[r2SCAN] O vacancy with Mg in place of Hf beside it near the interface of amorphous HfO2 on amorphous In2O3, 0.6 Å into the a-In₂O₃ from interface 1 (remark: one site in one model; one charge is only metastable; a nearby site is lower; a lower state of another sort isn't counted; the same calculation in HSE06 missed its lab check): defect level (0/-1) above EV of a-In₂O₃ = 2.40 eV